Computed values

Formula, Space group, Method, Refractive index, Birefringence
O6 Rh1 Sr1 Te1, P312, "HSE06, on the structure from r2SCAN, of the electrons alone, at long wavelengths", 2.025, 0.414